Task: estimate the r2SCAN+rVV10 result for Y3Ag4ScS8 (R-3m).
Answer: K/G 4.10, longitudinal sound velocity v_L 4.48 km s⁻¹, transverse elastic wave velocity v_t 1.92 km s⁻¹, average acoustic velocity 2.17 km s⁻¹, Debye temperature T_D 236 K and minimum lattice contribution to the thermal conductivity 0.62 W/m·K

Q: What does r2SCAN give for Zr3Pd2PtZn3 (P-62m)?
A: The formation energy is -0.68 eV per atom.